## WMo3O12 (Pm), +2.4% uniaxial strain along [100], other dimensions held
rev-vdW-DF2 results
electron effective mass: 1.16 electron masses